Calculated properties

cuprite (cuprous oxide), Cr_Cu / r2SCAN meta-GGA / Bader charge of the Cr atom (defect charge +1): 1.15 e / Bader charge of the Cr atom (defect charge 0): 0.93 e
nitrogen substituting for oxygen in amorphous indium zinc oxide with In:Zn = 1:2, where the host O had bonds of 1.88 Å to Zn and 2.03 and 2.05 Å to In, Fermi level at the bottom of the conduction band, with respect to 1/2 N2 and 1/2 O2 / r2SCAN meta-GGA (remark: a learned potential made the glass; not checked against measurements, and a related check on crystals missed; one site in one model) / formation energy (charge +1): 5.27 eV / formation energy (charge -1): 4.07 eV
S at the Ir Σ3 (111)[1-10] symmetric tilt GB (fcc), Ir-site substitution, d = 1.8 Å from the GB plane, GB area per solute 0.77 nm² / r2SCAN meta-GGA (remark: this method missed its lab check) / segregation energy from a substitutional site in bulk Ir (negative if bound): -0.14 eV
formation of RuH2(CH2CHCH2)2 from Ru(CH2CHCH2)2 and H2 by gas-phase oxidative addition / ωB97X-D3(BJ) / Hirshfeld charge on the Ru in the first reactant: 0.36 e / H-H distance (reacting bond in the second reactant): 0.76 Å / H-H Mayer bond order (reacting bond in the second reactant): 1.00
C2H4 adsorbed on Si-terminated TaSi2(10-12) / optB88-vdW//rev-vdW-DF2 (remark: the same calculation in rev-vdW-DF2 missed its lab check) / adsorption energy (negative if bound): -1.00 eV / formation energy (against CH4(g) and H2(g)): 1.31 eV
amorphous MgSiO3, reaction Mg-O + H2O → Mg-OH + H-O of one molecule with one Mg-O bond, at one 1.97 Å bond picked for a low transition state and for a low product, with the attacked Mg bonded to 4 O, and the leaving O to 1 Si and 2 Mg at angles of 91° and 141° to the bond, in the product / r2SCAN+rVV10 (remark: a learned potential made the glass; other bonds change too; the attacked bond doesn't fully break) / distance from the attacked Mg to the leaving O: 2.06 Å / distance from the attacked Mg to the molecule's O: 1.90 Å / distance from the molecule's O to the transferred H: 4.03 Å / distance from the leaving O to the transferred H: 0.97 Å
β-silicon nitride in P6_3/m, No. 176, Fe_Si, total magnetization (μB): 5 for q = -1, 4 for q = -2 / HISS (remark: such values missed their lab check) / emission width at 0 K (electron capture at charge -1): 0.60 eV / emission width at 0 K (hole capture at charge -2): 0.61 eV
clean α-Al2O3(0001), N atom (bonded to 2 H and N, and to Al of the surface) of intact adsorbed N2H4, surface concentration Γ = 0.73 nm⁻² / r2SCAN+rVV10 / bond length N-H: 1.02 Å / bond length N-N: 1.48 Å / bond length N-Al (to the surface): 1.96 Å / height above the adsorbate-free surface's top heavy atom: 2.2 Å